Simulation summary

compound; space group; system; functional; remark; result
LiGaS2; Pna21; (100) surface, 16.4 Å film; GGA-PBEsol; -; surface energy σ 0.55 J/m^2
ZrTi2SnTe8; P2/m; -; r²SCAN+rVV10; -; DOS near EF (about ±0.4 eV) 0.441 states/eV per atom
HfZrTiN3; P3m1; neutral Zr-on-Hf antisite, 24-atom cell; GGA-PBEsol; -; DOS near EF (about ±0.4 eV) 0.337 states/eV per atom
Cd₂BaSb₂(101̄1); P3̄m1; slab thickness = 11.2 Å; GGA-PBE; -; computed bandgap energy 0.48 eV
Zr2SnSiO8; I-4m2; (100) surface, 10.2 Å film; GGA-PBE; -; "mean nearest-neighbour (NN) spacing 1.857 Å; film thickness measured between the outermost atomic centers 9.580 Å; minimum interatomic distance 1.643 Å"
Ga₃AsSb₂; I4̄m2; neutral arsenic vacancy, cell size N_atoms = 30; r²SCAN; -; "mean outward displacement of first-shell atoms from the defect site -0.315 Å; maximum host-atom displacement 0.471 Å"
Zn₃STe₂; Cm; -; PET-MAD-S 1.6 (machine-learned potential); without LO-TO splitting; highest optical phonon frequency at Γ 283 cm^-1
GaSc₅N₆; C2/m; -; GGA-PBE; -; atomic volume 11.3 Å³ per atom